Calculated properties

compound	space group	functional	result
As2 Mg2 Zn1	P3m1	r²SCAN	energy of formation -0.60 eV per atom
ordered Zr₀.₁₂₅Ti₀.₈₇₅N	Fm-3m	r²SCAN	highest phonon frequency 662 cm-1; mean phonon frequency 380 cm-1; Debye temperature of the mean phonon frequency 729 K; widest phonon gap 172 cm-1; zero point energy 70.7 meV/atom; isochoric specific heat at 298 K 0.554 J/(g K)
Ca1 Cu1 F6 Mg1	P-31c	r2SCAN and HSE06	highest polar longitudinal frequency 558 cm-1
O12 S3 Ti2	P-1	r2SCAN+U	isochoric specific heat at 298 K 0.698 J/(g K)